r²SCAN run on Li2NiSi2 in P-3m1 finished: volume = 14 A^3/atom
r²SCAN run on HgLiNaO2 in P4/nmm finished: modulus of rigidity (G) = 19 GPa, tensile modulus = 51 GPa
HSE06 run on Zn3TeO6 in R3 finished: computed minimum direct band gap = 3.29 eV
r²SCAN run on Fe4CaAs12 skutterudite finished: magnetization M = 0.1 Bohr magnetons per atom
PBEsol+DMFT at 600 K with a fixed double counting run on Ni4Co5MgY2 in Cm finished: magnetic-ion share of the DMFT DOS at the gap edge where that share is smaller (0 if gapless or if a wide band sets the gap) = 0.00 %
r2SCAN+rVV10 run on NbAsS5 in C2/m finished: volume = 22 A^3/atom
r²SCAN run on LiBe4H24B5 in P-4 finished: volume = 11 A^3/atom
r²SCAN run on Ti2HfN4 in C2/m finished: magnetization M = 0.0 Bohr magnetons per atom
r²SCAN run on P3O7 in Pnma finished: enthalpy of formation = -2.0 eV/atom
the RPA on formation and cohesion (on r2SCAN's orbitals) run on BaSO4 in P4/nmm finished: ΔE_f^RPA = -2.31 eV/atom, E_coh (RPA) = 4.70 eV/atom [experiment: BaSO4 (Pnma): formation enthalpy = -1464.4 kJ/mol (298 K), cohesive energy = 2929 kJ/mol (298 K, enthalpy of atomisation at 298.15 K)]
PBEsol+DMFT at 600 K with a fixed double counting run on Bi12Rh3Fe in R-3, double counting: fixed, bands: pbesol, kelvin: 600 finished: magnetic-ion share of the DMFT DOS at the gap edge where that share is smaller (0 if gapless or if a wide band sets the gap) = 0.00 %
PBEsol run on WNb3C4 in Pmmn finished: incompressibility = 340 GPa